Calculations on Co2NbYGe2Si2 (Pmma) with r2SCAN, from the Fermi surface yield an average plasma frequency of 3.47 eV.